ZrCrAs2 (P-3m1, trigonal) | r²SCAN (remark: metallic, and in good metals electrons carry most of the heat) | ratio of bulk to shear moduli (K/G): 1.51 | vl: 5.56 km s⁻¹ | transverse sound velocity: 3.29 km s⁻¹ | Debye velocity: 3.65 km s⁻¹ | T_Debye: 409 K | minimum phonon thermal conductivity: 0.96 W/m·K